Formula  Space group  Method  Remark  Calculated energy band gap [eV]
C16H12N2NiO5  P-1  HSE06  -  3.6
BaPb2Cl6 (barium lead chloride)  P-31m  HSE06  -  4.6
Rb7Au4H  C2/m  HSE06  -  0.0
Tl2ZnSiSe4  I-42m  r²SCAN+rVV10  -  0.8
BrLuMoO4  P-1  HSE06  -  3.0
K2CdNiF6 (potassium cadmium nickel fluoride)  Fm-3m  HSE06  -  5.3
Na2SrGeI6  R3  r²SCAN+rVV10  -  3.3
ScZrSb2 (scandium zirconium antimonide)  I4_1/amd  r²SCAN+rVV10  -  0.0
Sr2CaIrO6  P21/c  HSE06  -  1.8
Cs3BiBr6 (cesium bismuth bromide)  P4_2/m  HSE06  -  4.2
SSe7Zn8  F-43m  GW (G0W0 from r²SCAN)  -  2.8
Rb2SmAcSe4 (rubidium samarium actinium selenide)  P2/m  HSE06  4f levels left out  2.9
YAg2Zn3 intermetallic  P6/mmm  r2SCAN  -  0.0
PdPtSe4 (palladium platinum selenide)  P2/m  HSE06  -  0.0
MoSe4Te2W2  P3m1  HSE06  -  1.1
ScPd2Sb (scandium palladium antimonide)  I4/mmm  HSE06  -  0.0
Sc3Pd4Cu intermetallic  R-3m  r2SCAN  -  0.0
Sr2Ca2Sb2O  I4/mmm  GW (G0W0 from r²SCAN)  -  1.9
Ca(SeH)I  P63mc  HSE06  -  4.5
As2Pb3S4Te2  R-3m  HSE06  -  0.6
K3NaS2  Ibam  HSE06  -  3.4
H2LiNSr2  Pnma  HSE06  -  2.4
FrInH4 (francium indium hydride)  I4_1/amd  HSE06  -  5.0
MgInVCl6 (magnesium indium vanadium chloride)  C2  HSE06  -  1.6
Bi2MgAlO6 (bismuth magnesium aluminum oxide)  P2_1/c  HSE06  -  0.0
MnPd6Au5  Cmmm  r2SCAN  -  0.0
K2BiF5 (potassium bismuth fluoride)  Pnma  HSE06  -  6.2
Ra2ScIrO6  Fm-3m  HSE06  -  0.8
Na3Pm2YSe6 (sodium promethium yttrium selenide)  C2/m  HSE06  4f levels left out  2.6
CaGeO3  I41/a  HSE06  -  4.6
Na3Ca2OsO6 (sodium calcium osmium oxide)  C2/m  HSE06  -  3.0
AlVO3  P21/m  r²SCAN+U  -  2.1